Task: estimate the r2SCAN+rVV10 result for an Al atom (bonded to 3 C, and to As of the surface) of intact adsorbed AlEt3 on bare, unpassivated (110) GaAs (coverage 0.74 × 10¹⁴ cm⁻²) (remark: partly dissociated, with a bond stretched by over 18%).
Answer: shortest bond length Al-C 1.97 Å, longest bond length Al-C 2.32 Å, bond length Al-As (to the surface) 2.52 Å and height above the adsorbate-free surface's top heavy atom 2.0 Å

Task: estimate the r2SCAN+rVV10 result for an Al atom (in C2H6Al; bonded to 2 C, and to N and Ti of the surface) of the adsorbed product of the step AlMe3 → AlMe2* + Me* on bare TiN(100) (coverage 0.86 per nm²) (remark: the program warned about the relaxation's electronic state; the product may have lower forms).
Answer: shortest bond length Al-C 1.99 Å, longest bond length Al-C 2.00 Å, bond length Al-N (to the surface) 1.92 Å, bond length Al-Ti (to the surface) 2.69 Å and height above the adsorbate-free surface's top heavy atom 1.9 Å